{"compound": "Y2ScInN4", "space_group": "R3m", "method": "PET-OMat-S (machine-learned potential)", "compression modulus [GPa]": 162}